Within DFT-r2SCAN, Si2GeO6 in C2 is found to have an atomic volume of 12.9 A^3/atom.